When Ti substituting for V in V4W5 (I4/mmm) (8.33% Ti) is calculated with PBEsol (remark: doubtful), the density of states within about 0.4 eV of the Fermi energy is 0.849 states/eV per atom.